DFT results

Compound	Space group	Theory	Result
Al2CGe2Sc2	I4/mmm	r2SCAN	reflectivity (450 nm) 47 %; reflectivity (550 nm) 51 %; reflectivity (633 nm) 54 %; reflectivity (650 nm) 54 %
AsBa5Ge2	I4/mcm	r2SCAN	number of electrons in occupied 4s states per As atom 1.8; mean energy of the filled arsenic 4s states measured from the Fermi level -10.11 eV; number of electrons in occupied 4p states per As atom 4.9; mean energy of the filled arsenic 4p states measured from the Fermi level -2.15 eV